We ran HSE06 on r2SCAN geometries on tetragonal SnO2 (P42/mnm) with 4.17% of the Sn atoms replaced by Mo (1.1×10²¹ cm⁻³) (neutral dopants in a periodic supercell, undoped r2SCAN lattice parameters, without SOC) (remark: not checked against measurements) and found that its calculated mean energy of the second-lowest majority-spin Mo d level in the gap (above the valence band edge) is 2.18 eV, its calculated bottom of the second-lowest majority-spin Mo d level in the gap (above the valence band edge) is 2.16 eV, its calculated top of the second-lowest majority-spin Mo d level in the gap (above the valence band edge) is 2.20 eV, its filling of the second-lowest majority-spin Mo d level in the gap is 100 % and its share on Mo of the second-lowest majority-spin Mo d level in the gap is 70 %.